Simulation summary

Fm3̄m HoTe (100) deposited on R3̄m CuAlO₂ (112̄0); r2SCAN+rVV10; shortest film–substrate distance 2.24 Å; interface dipole potential step ΔV 0.392 eV